Relaxed structures from a DFT study of Ru substituting for Si at the coincidence interface of Si-terminated CoSi2(111) with Ru(0001)

They can include metastable forms and reference structures, such as a clean host or a free molecule. Learned potentials proposed many of the starting structures, and made any amorphous part.

A periodic cell (Co35Ru53Si69), relaxed in r2SCAN with the first 34 atoms held:
157
Lattice="9.3964 3.255 0 -7.5171 6.51 0 5.6379 -1.085 23.7908" pbc="T T T"
Ru 3.912 2.855 18.976
Ru 2.38 4.944 18.976
Ru 4.955 5.226 18.976
Ru 8.289 0.727 19.127
Ru 1.214 2.445 19.085
Ru 6.659 3.095 19.085
Ru 12.126 3.571 19.127
Ru 7.745 5.472 19.127
Ru 3.374 7.486 19.085
Ru 5.478 0.576 19.239
Ru -0.377 4.727 19.239
Ru 6.146 7.722 19.239
Ru 9.387 3.257 19.702
Si 7.393 1.989 21.032
Si 11.482 2.164 21.032
Si -1.889 5.427 21.043
Si 9.285 5.617 21.032
Si 3.792 1.95 21.06
Si 1.656 5.5 21.06
Si 5.798 5.575 21.06
Co 3.749 4.342 21.362
Co 9.461 1.158 21.522
Co 7.531 4.242 21.522
Co 11.167 4.371 21.522
Co 5.596 1.034 21.928
Co -0.04 4.396 21.928
Co 5.69 7.596 21.928
Si 1.897 3.27 22.482
Si 5.603 3.274 22.482
Si 9.387 3.257 22.494
Si 3.747 6.482 22.482
Si 7.528 0.05 22.628
Si 13.093 3.25 22.628
Si 7.539 6.47 22.628
Si -1.892 5.443 0.13
Si 3.767 2.199 0.176
Si 1.868 5.417 0.179
Si 5.604 5.452 0.177
Si -0.015 2.194 0.366
Si -5.651 5.451 0.37
Si -0.012 8.699 0.37
Co -3.73 4.349 0.979
Co -0.026 4.409 0.983
Co 3.744 4.355 0.97
Co -1.925 7.582 0.982
Co 1.904 1.135 1.084
Co 7.461 4.382 1.083
Co 1.868 7.569 1.083
Si -1.88 3.303 1.813
Si 1.857 3.317 1.807
Si 5.592 3.255 1.805
Si 9.38 3.279 1.831
Si -3.762 6.509 1.825
Si -0.042 6.536 1.834
Si 3.779 6.515 1.796
Si -3.773 4.383 3.314
Si -0.015 4.388 3.317
Si 3.736 4.372 3.303
Si -1.9 7.639 3.321
Si 1.867 1.129 3.371
Si 7.492 4.387 3.368
Si 1.858 7.63 3.374
Co -1.9 3.313 4.105
Co 1.861 3.304 4.112
Co 5.608 3.301 4.111
Co 9.371 3.303 4.12
Co -0.028 6.547 4.134
Co 3.749 6.533 4.091
Co -3.767 6.554 4.126
Si 3.741 8.713 4.831
Si -0.016 2.22 4.876
Si 3.738 2.219 4.901
Si 7.485 2.211 4.873
Si -1.901 5.484 4.917
Si 1.863 5.467 4.897
Si 5.61 5.465 4.908
Si -1.933 3.329 6.329
Si 1.868 3.299 6.409
Si 5.59 3.342 6.404
Si 9.344 3.328 6.402
Si -0.019 6.534 6.427
Si -3.754 6.603 6.419
Si 3.744 6.551 6.387
Co 3.728 8.751 7.107
Co 7.441 2.191 7.178
Co -0.05 2.27 7.196
Co 3.763 2.263 7.243
Co 1.909 5.453 7.227
Co -1.911 5.496 7.258
Co 5.593 5.496 7.269
Si 1.845 1.155 7.871
Si 7.48 4.293 7.906
Si 1.856 7.654 7.854
Si 5.516 7.721 7.946
Si 0.07 4.486 8.014
Si 5.591 1.132 8.062
Si 3.749 4.403 8.098
Ru -1.912 3.329 8.741
Si 7.482 2.247 9.445
Si 3.776 8.745 9.38
Si 0.006 2.211 9.539
Si 3.736 2.257 9.532
Si 1.864 5.463 9.545
Si 5.495 5.446 9.645
Si -1.906 5.581 9.604
Co 1.846 1.123 10.107
Co 1.875 7.709 10.075
Co 7.491 4.435 10.248
Co 5.687 7.627 10.434
Co 5.553 1.115 10.526
Co -0.076 4.483 10.457
Co 3.689 4.374 10.672
Si 3.546 0.025 10.98
Si 1.668 3.181 10.97
Si 5.794 3.265 10.959
Si 9.375 3.298 10.965
Si 0.098 6.719 10.975
Si 3.675 6.806 10.969
Ru -1.897 5.403 12.351
Ru 1.353 0.937 12.77
Ru -0.313 3.163 12.812
Ru 7.883 3.9 12.819
Ru 6.379 6.168 12.795
Ru 2.008 8.094 12.756
Ru 4.793 8.33 12.85
Ru 4.126 1.191 12.931
Ru 6.726 1.439 12.893
Ru 0.837 5.542 12.891
Ru 2.546 3.438 13.04
Ru 5.104 3.719 13.045
Ru 3.583 5.809 13.018
Ru 2.749 0.225 14.921
Ru 1.094 2.445 14.925
Ru 9.395 3.232 14.886
Ru -0.494 4.726 14.927
Ru 7.799 5.505 14.89
Ru 0.707 7.234 14.916
Ru 3.433 7.555 14.931
Ru 6.257 7.769 14.906
Ru 5.512 0.45 14.968
Ru 3.92 2.68 15.049
Ru 6.697 2.989 14.967
Ru 2.243 5.003 15.024
Ru 5.115 5.334 14.989
Ru 9.513 1.703 17.034
Ru 2.406 3.366 16.965
Ru 5.246 3.685 16.964
Ru 7.996 3.915 17.041
Ru 10.662 4.125 17.04
Ru 3.588 5.975 16.956
Ru 6.383 6.236 17.049
Ru 4.074 1.104 17.06
Ru 6.798 1.413 17.084
Ru -0.306 3.158 17.078
Ru -1.887 5.412 17.112
Ru 0.791 5.662 17.051
Ru 4.763 8.426 17.071

A periodic cell (Co35Ru53Si69), relaxed in r2SCAN with the first 34 atoms held:
157
Lattice="9.3964 3.255 0 -7.5171 6.51 0 5.6379 -1.085 23.7908" pbc="T T T"
Ru 3.912 2.855 18.976
Ru 2.38 4.944 18.976
Ru 4.955 5.226 18.976
Ru 8.289 0.727 19.127
Ru 1.214 2.445 19.085
Ru 6.659 3.095 19.085
Ru 12.126 3.571 19.127
Ru 7.745 5.472 19.127
Ru 3.374 7.486 19.085
Ru 5.478 0.576 19.239
Ru -0.377 4.727 19.239
Ru 6.146 7.722 19.239
Ru 9.387 3.257 19.702
Si 7.393 1.989 21.032
Si 11.482 2.164 21.032
Si -1.889 5.427 21.043
Si 9.285 5.617 21.032
Si 3.792 1.95 21.06
Si 1.656 5.5 21.06
Si 5.798 5.575 21.06
Co 3.749 4.342 21.362
Co 9.461 1.158 21.522
Co 7.531 4.242 21.522
Co 11.167 4.371 21.522
Co 5.596 1.034 21.928
Co -0.04 4.396 21.928
Co 5.69 7.596 21.928
Si 1.897 3.27 22.482
Si 5.603 3.274 22.482
Si 9.387 3.257 22.494
Si 3.747 6.482 22.482
Si 7.528 0.05 22.628
Si 13.093 3.25 22.628
Si 7.539 6.47 22.628
Si -1.889 5.428 0.126
Si 3.769 2.184 0.173
Si 1.869 5.404 0.174
Si 5.607 5.438 0.174
Si -0.013 2.173 0.366
Si -5.647 5.43 0.367
Si -0.008 8.68 0.366
Co -3.723 4.329 0.974
Co 3.747 4.341 0.962
Co -0.024 4.388 0.975
Co -1.923 7.563 0.975
Co 1.909 1.112 1.079
Co 7.464 4.363 1.079
Co 1.871 7.55 1.079
Si 5.595 3.232 1.784
Si -1.875 3.28 1.817
Si 1.862 3.295 1.784
Si 9.385 3.256 1.822
Si -3.756 6.484 1.815
Si -0.041 6.512 1.817
Si 3.783 6.495 1.784
Si -3.766 4.342 3.31
Si -0.011 4.346 3.31
Si 3.748 4.341 3.29
Si -1.892 7.596 3.309
Si 1.875 1.085 3.364
Si 7.507 4.35 3.364
Si 1.864 7.593 3.364
Co -1.893 3.27 4.113
Co 1.877 3.262 4.074
Co 5.618 3.261 4.076
Co 9.386 3.256 4.108
Co -3.757 6.508 4.111
Co -0.02 6.503 4.112
Co 3.749 6.5 4.075
Si -0.006 2.182 4.84
Si 7.494 2.169 4.84
Si 3.754 8.67 4.84
Si 3.753 2.174 4.876
Si -1.891 5.426 4.896
Si 1.868 5.419 4.877
Si 5.622 5.428 4.877
Si 1.894 3.25 6.367
Si -1.922 3.273 6.403
Si 5.621 3.284 6.369
Si 9.387 3.257 6.389
Si -3.739 6.534 6.401
Si -0.006 6.476 6.402
Si 3.731 6.494 6.367
Co 7.472 2.148 7.133
Co -0.013 2.214 7.134
Co 3.787 8.663 7.133
Co 3.783 2.208 7.208
Co -1.89 5.428 7.224
Co 1.883 5.377 7.208
Co 5.579 5.44 7.209
Si 1.881 1.097 7.826
Si 7.491 4.346 7.824
Si 1.872 7.58 7.825
Si 5.6 1.071 8.01
Si -0.012 4.372 8.01
Si 5.654 7.581 8.011
Si 3.749 4.341 8.058
Si 7.471 2.109 9.376
Si -0.048 2.234 9.376
Si 3.821 8.683 9.376
Si 3.752 2.198 9.497
Si -1.89 5.427 9.483
Si 1.89 5.41 9.496
Si 5.602 5.418 9.498
Co 1.819 1.104 10.074
Co 7.516 4.29 10.072
Co 1.908 7.632 10.072
Co 5.571 1.017 10.447
Co -0.043 4.426 10.448
Co 5.716 7.582 10.449
Co 3.747 4.343 10.623
Si 1.726 3.153 10.91
Si 5.786 3.186 10.908
Ru 9.385 3.257 10.869
Si 3.728 6.686 10.909
Si 3.566 0.019 10.954
Si 7.582 6.344 10.956
Si 0.097 6.66 10.955
Ru -1.891 5.43 12.284
Ru 1.39 0.985 12.761
Ru 7.829 3.985 12.757
Ru 2.022 8.059 12.758
Ru 4.118 1.195 12.918
Ru 6.728 1.449 12.852
Ru -0.246 3.209 12.852
Ru 0.837 5.593 12.919
Ru 6.287 6.238 12.921
Ru 4.764 8.368 12.852
Ru 2.536 3.447 13.016
Ru 5.129 3.741 13.016
Ru 3.578 5.839 13.017
Ru 2.738 0.242 14.917
Ru 1.115 2.445 14.943
Ru 6.71 3.008 14.94
Ru 9.386 3.256 14.906
Ru 7.805 5.515 14.917
Ru 0.705 7.266 14.916
Ru 3.425 7.573 14.942
Ru 5.518 0.453 14.955
Ru 3.922 2.706 15.028
Ru -0.501 4.754 14.958
Ru 2.248 5.008 15.03
Ru 5.077 5.309 15.03
Ru 6.232 7.819 14.956
Ru 9.508 1.716 17.049
Ru 2.413 3.373 16.967
Ru 5.256 3.67 16.966
Ru 7.988 3.922 17.047
Ru 10.66 4.133 17.049
Ru 3.576 5.986 16.968
Ru 4.074 1.117 17.053
Ru 6.794 1.423 17.084
Ru -0.305 3.165 17.085
Ru -1.889 5.428 17.127
Ru 0.793 5.674 17.052
Ru 6.378 6.237 17.052
Ru 4.754 8.442 17.085

A periodic cell (Co35Ru53Si69), relaxed in r2SCAN with the first 34 atoms held:
157
Lattice="9.3964 3.255 0 -7.5171 6.51 0 5.6379 -1.085 23.7908" pbc="T T T"
Ru 3.912 2.855 18.976
Ru 2.38 4.944 18.976
Ru 4.955 5.226 18.976
Ru 8.289 0.727 19.127
Ru 1.214 2.445 19.085
Ru 6.659 3.095 19.085
Ru 12.126 3.571 19.127
Ru 7.745 5.472 19.127
Ru 3.374 7.486 19.085
Ru 5.478 0.576 19.239
Ru -0.377 4.727 19.239
Ru 6.146 7.722 19.239
Ru 9.387 3.257 19.702
Si 7.393 1.989 21.032
Si 11.482 2.164 21.032
Si -1.889 5.427 21.043
Si 9.285 5.617 21.032
Si 3.792 1.95 21.06
Si 1.656 5.5 21.06
Si 5.798 5.575 21.06
Co 3.749 4.342 21.362
Co 9.461 1.158 21.522
Co 7.531 4.242 21.522
Co 11.167 4.371 21.522
Co 5.596 1.034 21.928
Co -0.04 4.396 21.928
Co 5.69 7.596 21.928
Si 1.897 3.27 22.482
Si 5.603 3.274 22.482
Si 9.387 3.257 22.494
Si 3.747 6.482 22.482
Si 7.528 0.05 22.628
Si 13.093 3.25 22.628
Si 7.539 6.47 22.628
Si -1.887 5.42 0.126
Si 3.773 2.177 0.172
Si 1.872 5.396 0.173
Si 5.606 5.43 0.174
Si -0.009 2.165 0.368
Si -5.643 5.421 0.366
Si -0.005 8.671 0.365
Co -3.723 4.32 0.976
Co 3.746 4.329 0.966
Co -0.019 4.379 0.975
Co -1.917 7.554 0.975
Co 1.913 1.105 1.079
Co 7.466 4.353 1.076
Co 1.875 7.541 1.079
Si 5.597 3.222 1.786
Si 9.388 3.246 1.819
Si -1.871 3.271 1.811
Si 1.863 3.284 1.803
Si -3.751 6.474 1.812
Si -0.034 6.5 1.82
Si 3.785 6.482 1.789
Si -3.749 4.319 3.307
Si -0.001 4.328 3.305
Si 3.738 4.314 3.294
Si -1.881 7.582 3.307
Si 1.884 1.069 3.365
Si 7.511 4.329 3.357
Si 1.877 7.572 3.361
Co -1.867 3.242 4.105
Co 1.862 3.236 4.111
Co 5.618 3.249 4.082
Co 9.39 3.249 4.103
Co -3.742 6.492 4.107
Co -0.006 6.481 4.117
Co 3.765 6.471 4.082
Si 7.5 2.15 4.817
Si 3.763 8.653 4.804
Si 0.003 2.149 4.92
Si 3.754 2.156 4.873
Si -1.877 5.413 4.9
Si 1.881 5.395 4.889
Si 5.631 5.404 4.888
Si -1.888 3.243 6.323
Si 1.875 3.208 6.405
Si 9.378 3.205 6.37
Si 5.615 3.262 6.372
Si 0.014 6.4 6.411
Si 3.757 6.442 6.373
Si -3.722 6.509 6.39
Co 7.458 2.061 7.096
Co 3.771 8.627 7.075
Co 3.794 2.178 7.202
Co 1.921 5.342 7.229
Co -1.873 5.408 7.239
Co 5.621 5.42 7.247
Co -0.019 2.13 7.255
Si 1.903 1.046 7.777
Si 7.506 4.205 7.79
Si 1.876 7.549 7.828
Si 5.56 7.634 7.944
Si 5.582 1.053 8.03
Si 0.117 4.336 8.089
Si 3.772 4.31 8.068
Ru -1.915 3.288 8.777
Si 7.462 2.066 9.345
Si 3.768 8.655 9.335
Si 3.648 2.195 9.504
Si 1.899 5.376 9.547
Si 5.523 5.344 9.595
Si -1.902 5.565 9.571
Co 1.631 1.079 9.951
Co 7.633 4.217 9.987
Co 1.886 7.611 10.061
Co 5.457 1.083 10.52
Co -0.074 4.529 10.518
Co 5.712 7.614 10.489
Co 3.745 4.314 10.654
Si 1.599 3.072 10.924
Si 3.709 6.746 10.947
Si 3.362 0.092 10.971
Si 5.957 3.224 10.966
Si 9.371 3.199 11.013
Si 0.054 6.725 10.977
Si 7.709 6.168 11.105
Ru -1.909 5.445 12.372
Ru 1.367 0.979 12.711
Ru 7.86 3.988 12.734
Ru 2.02 8.087 12.763
Ru 4.117 1.207 12.919
Ru 6.713 1.452 12.88
Ru -0.212 3.235 12.889
Ru 0.835 5.606 12.911
Ru 6.257 6.253 12.922
Ru 4.769 8.373 12.865
Ru 2.543 3.461 12.997
Ru 5.113 3.744 13.016
Ru 3.581 5.831 13.024
Ru 2.734 0.249 14.915
Ru 1.132 2.445 14.947
Ru 6.704 3.02 14.942
Ru 9.386 3.263 14.865
Ru 7.801 5.53 14.924
Ru 0.702 7.269 14.924
Ru 3.429 7.573 14.944
Ru 5.505 0.46 14.966
Ru 3.914 2.707 15.026
Ru -0.498 4.779 14.96
Ru 2.238 5.009 15.027
Ru 5.077 5.303 15.034
Ru 6.235 7.818 14.963
Ru 9.507 1.725 17.041
Ru 2.413 3.377 16.969
Ru 5.253 3.671 16.969
Ru 7.994 3.926 17.037
Ru 10.655 4.129 17.043
Ru 3.572 5.984 16.966
Ru 4.069 1.122 17.055
Ru 6.792 1.429 17.081
Ru -0.301 3.169 17.08
Ru -1.891 5.429 17.135
Ru 0.794 5.677 17.055
Ru 6.373 6.24 17.055
Ru 4.753 8.444 17.08

A slab (Co35Ru53Si69), relaxed in r2SCAN with the first 34 atoms held:
157
Lattice="9.3964 3.255 0 -7.5171 6.51 0 0 0 34.78" pbc="T T F"
Ru 3.912 2.855 12.574
Ru 2.38 4.944 12.574
Ru 4.955 5.226 12.574
Ru -1.651 2.217 12.725
Ru 1.214 2.445 12.683
Ru 6.659 3.095 12.683
Ru -4.788 6.826 12.725
Ru 0.772 7.237 12.725
Ru 3.374 7.486 12.683
Ru -3.25 4.467 12.837
Ru -0.377 4.727 12.837
Ru -2.039 7.086 12.837
Ru 9.387 3.257 13.3
Si -0.111 2.362 14.631
Si -5.432 5.419 14.631
Si -1.889 5.427 14.641
Si -0.124 8.499 14.631
Si 3.792 1.951 14.658
Si 1.656 5.5 14.658
Si 5.798 5.575 14.658
Co 3.749 4.342 14.96
Co 1.771 1.116 15.12
Co 7.531 4.242 15.12
Co 1.944 7.668 15.12
Co -3.706 4.341 15.526
Co -0.04 4.396 15.526
Co -1.921 7.544 15.526
Si 1.897 3.27 16.08
Si 5.603 3.274 16.08
Si 9.387 3.257 16.092
Si 3.747 6.482 16.08
Si -1.857 3.215 16.226
Si -3.821 6.505 16.226
Si 0.011 6.56 16.226
Ru 1.298 0.908 6.505
Ru -3.038 2.942 6.517
Ru -0.306 3.17 6.52
Ru 2.449 3.412 6.503
Ru 5.206 3.676 6.503
Ru 7.95 3.931 6.504
Ru -4.63 5.182 6.52
Ru -1.886 5.424 6.523
Ru 0.841 5.671 6.517
Ru 3.6 5.932 6.504
Ru -3.462 7.665 6.517
Ru -0.722 7.922 6.518
Ru 2.006 8.181 6.504
Ru -1.592 2.255 8.539
Ru 1.123 2.482 8.517
Ru 3.912 2.736 8.513
Ru 6.674 2.993 8.517
Ru 9.388 3.256 8.533
Ru 2.28 5.003 8.514
Ru 5.059 5.282 8.514
Ru -4.779 6.754 8.539
Ru 0.709 7.266 8.539
Ru 3.455 7.546 8.518
Ru -3.184 4.533 8.562
Ru -0.466 4.749 8.562
Ru -2.012 6.995 8.561
Ru 2.43 3.393 10.542
Ru 5.231 3.674 10.542
Ru 3.588 5.96 10.542
Ru -3.04 2.961 10.634
Ru 0.824 5.664 10.634
Ru -3.448 7.659 10.634
Ru 1.266 0.893 10.66
Ru -0.296 3.167 10.681
Ru 7.978 3.916 10.661
Ru -4.642 5.178 10.681
Ru -1.888 5.428 10.723
Ru -0.728 7.937 10.682
Ru 2.003 8.217 10.66
Si 3.748 4.343 17.512
Si 1.847 1.097 17.562
Si 7.511 4.319 17.562
Si 1.889 7.611 17.564
Si -3.769 4.336 17.753
Si -0.01 4.348 17.754
Si -1.892 7.596 17.752
Co 1.912 3.246 18.363
Co 5.618 3.305 18.364
Co 9.387 3.256 18.361
Co 3.713 6.477 18.369
Co -1.885 3.211 18.472
Co -3.813 6.528 18.471
Co 0.026 6.541 18.475
Si 0.025 2.157 19.184
Si 3.765 2.195 19.176
Si -5.679 5.399 19.189
Si -1.892 5.426 19.217
Si 1.877 5.4 19.208
Si 5.601 5.43 19.206
Si -0.016 8.721 19.186
Si 1.876 3.255 20.696
Si 5.634 3.263 20.695
Si 9.386 3.252 20.694
Si 3.74 6.506 20.704
Si -1.887 3.251 20.761
Si -3.774 6.501 20.753
Si -0.005 6.508 20.762
Co 0.006 2.163 21.482
Co 3.755 2.174 21.456
Co -5.662 5.414 21.491
Co -1.892 5.425 21.508
Co 1.873 5.415 21.508
Co 5.618 5.422 21.499
Co -0.008 8.688 21.489
Si 1.868 1.073 22.25
Si 7.514 4.344 22.247
Si -3.779 4.332 22.255
Si -0.011 4.335 22.256
Si 3.747 4.343 22.258
Si -1.879 7.595 22.255
Si 1.863 7.589 22.267
Si 3.753 2.165 23.687
Si 0.015 2.178 23.781
Si -5.668 5.418 23.791
Si -1.907 5.428 23.796
Si 1.882 5.432 23.801
Si 5.631 5.4 23.792
Si 0.002 8.663 23.791
Co 1.903 1.091 24.567
Co -3.793 4.286 24.562
Co 3.749 4.301 24.574
Co 7.568 4.344 24.555
Co -0.039 4.377 24.564
Co -1.91 7.61 24.572
Co 1.867 7.588 24.595
Si -1.889 3.25 25.323
Si 1.768 3.31 25.271
Si 5.741 3.31 25.268
Si -3.767 6.381 25.27
Si -7.497 6.506 25.36
Si -0.025 6.525 25.37
Si 3.737 6.479 25.365
Ru 3.751 2.163 26.165
Si 1.793 1.032 26.918
Si -3.78 4.327 26.878
Si -0.008 4.347 26.878
Si 7.523 4.327 26.874
Si 3.749 4.425 26.924
Si -1.807 7.544 26.921
Si 1.87 7.588 26.899
Co -1.888 3.248 27.6
Co 1.85 3.262 27.586
Co 5.657 3.261 27.579
Co -3.767 6.477 27.584
Co -7.505 6.502 27.7
Co -0.017 6.52 27.711
Co 3.738 6.487 27.705
Si -0.055 2.202 28.264
Si -5.628 5.37 28.31
Si -1.896 5.358 28.268
Si 1.818 5.427 28.314
Si 5.685 5.44 28.263
Si 0.027 8.716 28.311

A slab (Co35Ru53Si69), relaxed in r2SCAN with the first 34 atoms held:
157
Lattice="9.3964 3.255 0 -7.5171 6.51 0 0 0 34.78" pbc="T T F"
Ru 3.912 2.855 12.574
Ru 2.38 4.944 12.574
Ru 4.955 5.226 12.574
Ru -1.651 2.217 12.725
Ru 1.214 2.445 12.683
Ru 6.659 3.095 12.683
Ru -4.788 6.826 12.725
Ru 0.772 7.237 12.725
Ru 3.374 7.486 12.683
Ru -3.25 4.467 12.837
Ru -0.377 4.727 12.837
Ru -2.039 7.086 12.837
Ru 9.387 3.257 13.3
Si -0.111 2.362 14.631
Si -5.432 5.419 14.631
Si -1.889 5.427 14.641
Si -0.124 8.499 14.631
Si 3.792 1.951 14.658
Si 1.656 5.5 14.658
Si 5.798 5.575 14.658
Co 3.749 4.342 14.96
Co 1.771 1.116 15.12
Co 7.531 4.242 15.12
Co 1.944 7.668 15.12
Co -3.706 4.341 15.526
Co -0.04 4.396 15.526
Co -1.921 7.544 15.526
Si 1.897 3.27 16.08
Si 5.603 3.274 16.08
Si 9.387 3.257 16.092
Si 3.747 6.482 16.08
Si -1.857 3.215 16.226
Si -3.821 6.505 16.226
Si 0.011 6.56 16.226
Ru 1.297 0.908 6.505
Ru -3.039 2.942 6.517
Ru -0.306 3.17 6.52
Ru 2.448 3.412 6.504
Ru 5.206 3.676 6.503
Ru 7.95 3.931 6.504
Ru -4.631 5.182 6.52
Ru -1.887 5.425 6.523
Ru 0.84 5.671 6.517
Ru 3.6 5.933 6.503
Ru -3.463 7.665 6.517
Ru -0.722 7.922 6.518
Ru 2.006 8.181 6.504
Ru -1.593 2.255 8.539
Ru 1.123 2.482 8.517
Ru 3.911 2.736 8.514
Ru 6.673 2.993 8.517
Ru 9.387 3.256 8.533
Ru 2.28 5.003 8.514
Ru 5.059 5.282 8.514
Ru -4.779 6.754 8.539
Ru 0.709 7.266 8.539
Ru 3.454 7.546 8.517
Ru -3.184 4.534 8.562
Ru -0.466 4.75 8.562
Ru -2.012 6.995 8.561
Ru 2.429 3.394 10.542
Ru 5.231 3.674 10.542
Ru 3.588 5.96 10.542
Ru -3.04 2.961 10.634
Ru 0.824 5.664 10.634
Ru -3.448 7.659 10.634
Ru 1.266 0.893 10.66
Ru -0.296 3.168 10.681
Ru 7.977 3.916 10.661
Ru -4.643 5.178 10.681
Ru -1.888 5.429 10.723
Ru -0.728 7.937 10.681
Ru 2.003 8.217 10.661
Si 3.749 4.341 17.512
Si 1.848 1.095 17.566
Si 7.507 4.317 17.56
Si 1.893 7.611 17.555
Si -0.008 4.338 17.75
Si -1.898 7.599 17.75
Si -3.768 4.335 17.751
Co 1.915 3.245 18.373
Co 5.613 3.301 18.377
Co 9.382 3.251 18.364
Co 0.028 6.537 18.448
Co 3.713 6.479 18.375
Co -1.882 3.206 18.479
Co -3.807 6.529 18.477
Si 0.027 2.148 19.187
Si 3.76 2.192 19.212
Si -5.676 5.404 19.186
Si -1.9 5.415 19.221
Si 1.889 5.394 19.212
Si 5.6 5.431 19.199
Si -0.021 8.728 19.191
Si -0.014 6.509 20.641
Si 1.872 3.256 20.701
Si 5.634 3.271 20.706
Si 3.743 6.494 20.706
Si 1.864 9.752 20.691
Si -1.899 3.251 20.759
Si -3.761 6.512 20.757
Co -0.002 2.126 21.489
Co 3.729 2.2 21.514
Co -5.627 5.429 21.488
Co -1.879 5.424 21.532
Co 1.859 5.421 21.525
Co 5.618 5.427 21.497
Co -0.019 8.673 21.51
Si -0.008 4.212 22.226
Si -1.989 7.654 22.229
Si 1.967 7.654 22.222
Si 1.874 1.078 22.262
Si -3.769 4.338 22.267
Si 7.502 4.336 22.257
Si 3.744 4.351 22.267
Ru -0.002 6.509 23.014
Si 3.79 2.136 23.844
Si 0.004 2.209 23.83
Si -5.692 5.407 23.827
Si 5.627 5.423 23.798
Si -1.978 5.376 23.89
Si 1.955 5.371 23.896
Si -0.004 8.781 23.882
Co 1.875 1.08 24.563
Co -3.818 4.319 24.579
Co 3.79 4.304 24.58
Co -0.009 4.389 24.602
Co 7.517 4.391 24.572
Co -1.838 7.564 24.608
Co 1.827 7.57 24.602
Si 0.004 0.019 25.351
Si 1.886 3.229 25.355
Si -1.902 3.262 25.372
Si 5.649 3.258 25.368
Si -3.788 6.504 25.361
Si 3.748 6.49 25.371
Si 1.872 1.079 26.884
Si -0.007 4.241 26.856
Si -3.784 4.324 26.884
Si 3.769 4.327 26.887
Si 7.508 4.357 26.88
Si -1.971 7.633 26.858
Si 1.949 7.641 26.854
Co -0.009 6.504 26.96
Co 1.872 3.251 27.647
Co 9.386 3.253 27.645
Co 5.634 3.245 27.662
Co -1.884 3.255 27.666
Co -3.766 6.505 27.657
Co 3.741 6.507 27.664
Si -1.82 5.461 28.091
Si 1.798 5.46 28.085
Si -0.007 8.598 28.085
Si 0.001 2.168 28.319
Si 3.745 2.16 28.321
Si -5.654 5.431 28.32
Si 5.626 5.424 28.322
